Calculated properties

Task: estimate the PBE0-D3(BJ)/SMD//B3LYP-D4 result for the aqueous oxidation of the Si-As bond of Si(OH)3-AsH2 (a cluster model of arsenic-doped silicon) by peracetic acid (multistep oxidation in 1 M etchant with 3 extra explicit solvent waters) (remark: this method missed its lab check; the change with temperature is unreliable; B3LYP-D4 and ωB97M-V disagree, so the saddle may be misplaced).
Answer: log10 of the Eyring rate per bond in s⁻¹ (80 °C, 1 mol/L of etchant) 1.4

Q: What does LC-ωPBE-D3(BJ)/SMD//B3LYP-D4 give for the aqueous cleavage of the Si-Si bond of SiH-Si at a corner of a ten-atom cage cut from silicon and capped with H, as on a (111) face (a cluster model of silicon) by water (associative pathway in pure water, 3 extra explicit H2O) (remark: this method missed its lab check; the change with temperature is unreliable)?
A: The log10 of the Eyring rate per bond in s⁻¹ (80 °C, in pure water) is -10.9 and the log10 of the Eyring rate per bond in s⁻¹ (160 °C, in pure water) is -8.0.

Q: What does r²SCAN-D4/SMD//B3LYP-D4 give for aqueous-phase Ga–As bond scission in the GaAs cluster model Ga(OH)₂(H₂O)-AsH₂ by CH3COOH (microsolvated by 3 extra waters, 1 mol/L etchant, metal binds the entering ligand first) (remark: this method missed its lab check; the change with temperature is unreliable; a lower path may exist; the metal has fewer neighbors than in many solids, so may react far more easily than its film; the metal may hold too few waters; ωB97M-V's barriers on metals are below measured ones)?
A: The log10 of the Eyring rate per bond in s⁻¹ (80 °C, 1 mol/L of etchant) is 0.5.

Q: What does ωB97M-V/C-PCM//B3LYP-D4 give for the Si-N cleavage reaction in the SiN_x wet etch by aqueous HCl (model cluster Si(NHSiH₃)₃-NH₂) (with 3 extra water molecules treated explicitly, 1 mol L⁻¹ preassembled etchant, via an associative pathway) (remark: this method missed its lab check; the change with temperature is unreliable; ωB97M-V's Si-N barriers are far below those from measured etch rates)?
A: The log10 of the Eyring rate per bond in s⁻¹ (80 °C, 1 mol/L of preassociated etchant) is 3.2.

Q: What does PBE0-D3(BJ)/SMD//B3LYP-D4 give for rupture of the silicon–oxygen bond of the low-k organosilicate model compound Si(CH₃)₂(OH)-OSi(OH)₃ by the HF₂⁻ anion in an aqueous medium (microsolvated by 3 additional H2O, c(etchant) = 1 mol/L, direct path without an adduct) (remark: this method missed its lab check; the change with temperature is unreliable; a lower path may exist)?
A: The log10 of the Eyring rate per bond in s⁻¹ (80 °C, 1 mol/L of etchant) is -1.3.

Q: What does r²SCAN-D4/SMD//B3LYP-D4 give for the reaction of HCl with GaCl₂(H₂O)–AsH₂ (model compound for GaAs) that cleaves the Ga–As linkage in aqueous solution (extra explicit H2O: 3, etchant: 1 mol/L, preassociated, pathway: metal binds incoming ligand first) (remark: this method missed its lab check; the change with temperature is unreliable; the metal has fewer neighbors than in many solids, so may react far more easily than its film; the metal may hold too few waters; ωB97M-V's barriers on metals are below measured ones)?
A: The log10 of the Eyring rate per bond in s⁻¹ (80 °C, 1 mol/L of preassociated etchant) is 4.9.

Task: estimate the PBE0-D3(BJ)/SMD//B3LYP-D4 result for the reaction of HF with GeH(OH)₂–SiH₃ (model compound for SiGe) that cleaves the Ge–Si linkage in aqueous solution (associative pathway, 3 additional explicit waters, etchant concentration 1 mol/L) (remark: this method missed its lab check; the change with temperature is unreliable; ωB97M-V's barriers for Ge and SiGe are far above those from measured etch rates).
Answer: log10 of the Eyring rate per bond in s⁻¹ (80 °C, 1 mol/L of etchant) -10.9

Q: What does LC-ωPBE-D3(BJ)/SMD//B3LYP-D4 give for the aqueous-phase oxidation of Si(GeH₃)₂(OH)-GeH₃ (a cluster representing SiGe) at the Si-Ge bond by the HO₂⁻ ion (multistep oxidation in 1 M etchant with 3 extra explicit solvent waters) (remark: this method missed its lab check; the change with temperature is unreliable; ωB97M-V's barriers for Ge and SiGe are far above those from measured etch rates)?
A: The log10 of the Eyring rate per bond in s⁻¹ (80 °C, 1 mol/L of etchant) is 4.2.

Task: estimate the PBE0-D3(BJ)/SMD//B3LYP-D4 result for the SiON wet-etch step in which HF and H₃O⁺ jointly cleave the Si-N bond of the model cluster Si(OSiH₃)₃-NHSiH₃ in water (with 3 extra water molecules treated explicitly, 1 mol L⁻¹ preassembled etchant, via an associative pathway) (remark: this method missed its lab check; the change with temperature is unreliable; ωB97M-V's Si-N barriers are far below those from measured etch rates).
Answer: log10 of the Eyring rate per bond in s⁻¹ (80 °C, 1 mol/L of preassociated etchant) 4.9

Task: estimate the LC-ωPBE-D3(BJ)/SMD//B3LYP-D4 result for the aqueous cleavage of the In-O bond of In(OH)2(H2O)-OZn(OH)(H2O)2 (a cluster model of an oxide of In, Ga, Zn or Sn, such as IGZO or ITO) by HF with H3O⁺ (extra explicit H2O: 3, etchant: 1 mol/L, preassociated, pathway: metal binds incoming ligand first) (remark: this method missed its lab check; the change with temperature is unreliable; the metal has fewer neighbors than in many solids, so may react far more easily than its film; the metal may hold too few waters; ωB97M-V's barriers on metals are below measured ones; forms with a further bridge, which can be much lower, were left out).
Answer: log10 of the Eyring rate per bond in s⁻¹ (80 °C, 1 mol/L of preassociated etchant) 6.5

Q: What does PBE0-D3(BJ)/SMD//B3LYP-D4 give for the Zr–O cleavage reaction Zr(OH)₃–OSi(OH)₃ + HF + H₃O⁺ in water (zirconium silicate cluster model) (extra explicit H2O: 3, etchant: 1 mol/L, preassociated, pathway: metal binds incoming ligand first) (remark: this method missed its lab check; the change with temperature is unreliable; the metal has fewer neighbors than in many solids, so may react far more easily than its film; the metal may hold too few waters; ωB97M-V's barriers on metals are below measured ones; forms with a further bridge, which can be much lower, were left out)?
A: The log10 of the Eyring rate per bond in s⁻¹ (80 °C, 1 mol/L of preassociated etchant) is 4.2.

Task: estimate the PBE0-D3(BJ)/SMD//B3LYP-D4 result for the cleavage of the Si–O bond in Si(OCH₃)₂(CH₂CH₂CH₃)-OCH₃ by aqueous OH⁻ (associative pathway, 3 additional explicit waters, etchant concentration 1 mol/L) (remark: this method missed its lab check; the change with temperature is unreliable).
Answer: log10 of the Eyring rate per bond in s⁻¹ (80 °C, 1 mol/L of etchant) -1.6

Q: What does r²SCAN-D4/SMD//B3LYP-D4 give for the aqueous cleavage of the Si-H bond of Si(BH3⁻)(SiH3)(OH)-H (a cluster model of silicon with boron) by HF (3 further explicit waters, etchant at 1 mol/L, associative path) (remark: this method missed its lab check; the change with temperature is unreliable)?
A: The log10 of the Eyring rate per bond in s⁻¹ (80 °C, 1 mol/L of etchant) is -2.6.

Task: estimate the PBE0-D3(BJ)/SMD//B3LYP-D4 result for aqueous-phase Si–C scission by HF in the Si(CH₂SiH₃)F₂-CH₂SiH₃ cluster model of SiC or SiCO (associative pathway, 3 additional explicit waters, etchant concentration 1 mol/L) (remark: this method missed its lab check; the change with temperature is unreliable).
Answer: log10 of the Eyring rate per bond in s⁻¹ (80 °C, 1 mol/L of etchant) -11.7

Task: estimate the ωB97M-V/C-PCM//B3LYP-D4 result for the aqueous cleavage of the B-O bond of [B(OH)F2-OSiH3]⁻ (a cluster model of borosilicate glass) by HF with H3O⁺ (3 further explicit waters, etchant at 1 mol/L, its parts already together, dissociative path) (remark: this method missed its lab check; the change with temperature is unreliable).
Answer: log10 of the Eyring rate per bond in s⁻¹ (80 °C, 1 mol/L of preassociated etchant) 8.2

Q: What does LC-ωPBE-D3(BJ)/SMD//B3LYP-D4 give for the aqueous cleavage of the Si-H bond of SiHF2-H by water (3 further explicit waters, in pure water, associative path) (remark: this method missed its lab check; the change with temperature is unreliable)?
A: The log10 of the Eyring rate per bond in s⁻¹ (80 °C, in pure water) is 2.0 and the log10 of the Eyring rate per bond in s⁻¹ (160 °C, in pure water) is 2.6.

Task: estimate the r²SCAN-D4/SMD//B3LYP-D4 result for the aqueous cleavage of the Sb-O bond of Sb(OH)2-OSb(OH)2 (a cluster model of the native oxide of a III-V compound of Sb) by acid hydrolysis with H3O⁺ (3 further explicit waters, etchant at 1 mol/L, associative path) (remark: this method missed its lab check; the change with temperature is unreliable; probably too high, as the hydronium must stay beside the bond).
Answer: log10 of the Eyring rate per bond in s⁻¹ (80 °C, 1 mol/L of etchant) 9.1 and log10 of the Eyring rate per bond in s⁻¹ (160 °C, 1 mol/L of etchant) 7.8

Q: What does PBE0-D3(BJ)/SMD//B3LYP-D4 give for the wet-etch step in which H₃PO₄ in water breaks the Ge-O bond of Ge(OH)₃-OSiH₃ (cluster model of the oxide formed on SiGe) (associative pathway, 3 additional explicit waters, etchant concentration 1 mol/L) (remark: this method missed its lab check; the change with temperature is unreliable)?
A: The log10 of the Eyring rate per bond in s⁻¹ (80 °C, 1 mol/L of etchant) is 5.8 and the log10 of the Eyring rate per bond in s⁻¹ (160 °C, 1 mol/L of etchant) is 4.9.

Task: estimate the PBE0-D3(BJ)/SMD//B3LYP-D4 result for OH⁻ attack in water that opens the Si(OH)₂O(SiH₂O) ring (a cluster mimicking strained SiO₂) at the Si–O bond of Si(OH)₂-O (associative pathway, 3 additional explicit waters, etchant concentration 1 mol/L) (remark: this method missed its lab check; the change with temperature is unreliable).
Answer: log10 of the Eyring rate per bond in s⁻¹ (80 °C, 1 mol/L of etchant) 6.2

Q: What does LC-ωPBE-D3(BJ)/SMD//B3LYP-D4 give for the aqueous cleavage of the P-O bond of [PH(O)2-OCH2CH3]⁻ by acid hydrolysis with H3O⁺ (microsolvated by 3 additional H2O, c(etchant) = 1 mol/L, direct path without an adduct) (remark: this method missed its lab check; the change with temperature is unreliable)?
A: The log10 of the Eyring rate per bond in s⁻¹ (80 °C, 1 mol/L of etchant) is -5.5 and the log10 of the Eyring rate per bond in s⁻¹ (160 °C, 1 mol/L of etchant) is -3.8.

Task: estimate the DLPNO-CCSD(T)/CBS//B3LYP-D4 plus ωB97M-V/SMD solvation result for the aqueous cleavage of the B-O bond of B(OH)2-OSi(OH)3 (a cluster model of borosilicate glass) by OH⁻ (3 further explicit waters, etchant at 1 mol/L, associative path) (remark: this method missed its lab check; the change with temperature is unreliable).
Answer: log10 of the Eyring rate per bond in s⁻¹ (80 °C, 1 mol/L of etchant) 5.6

Task: estimate the r²SCAN-D4/SMD//B3LYP-D4 result for aqueous-phase Si–C scission by OH⁻ in the Si(OH)₃-C(SiH₃)₃ cluster model of SiC or SiCO (associative pathway, 3 additional explicit waters, etchant concentration 1 mol/L) (remark: this method missed its lab check; the change with temperature is unreliable).
Answer: log10 of the Eyring rate per bond in s⁻¹ (80 °C, 1 mol/L of etchant) 3.1

Task: estimate the r²SCAN-D4/SMD//B3LYP-D4 result for the In(OH)₂(H₂O)-SbH₂ + H₂O₂ reaction in water (In–Sb bond oxidation, cluster model of InSb) (multistep oxidation in 1 M etchant with 3 extra explicit solvent waters) (remark: this method missed its lab check; the change with temperature is unreliable; the metal has fewer neighbors than in many solids, so may react far more easily than its film; the metal may hold too few waters; ωB97M-V's barriers on metals are below measured ones).
Answer: log10 of the Eyring rate per bond in s⁻¹ (80 °C, 1 mol/L of etchant) 3.4

Task: estimate the PBE0-D3(BJ)/SMD//B3LYP-D4 result for the aqueous cleavage of the Hf-O bond of HfF3-OSi(OH)3 (a cluster model of a silicate of Hf) by water (hydrolyzed in pure water, 3 more waters included explicitly) (remark: this method missed its lab check; the change with temperature is unreliable; rough, as its top isn't a saddle; the metal has fewer neighbors than in many solids, so may react far more easily than its film; the metal may hold too few waters; ωB97M-V's barriers on metals are below measured ones; forms with a further bridge, which can be much lower, were left out).
Answer: log10 of the Eyring rate per bond in s⁻¹ (80 °C, in pure water) 4.0 and log10 of the Eyring rate per bond in s⁻¹ (160 °C, in pure water) 5.7